DFT results

Compound; Space group; Method; Remark; ΔEf [eV per atom]
Pd2AuGa2; P4/mbm; DFT-LDA; doubtful: it includes the strain energy of another functional's geometry; -0.49
BaCu₃In; I4mm, No. 107; GGA-PBEsol; -; -0.01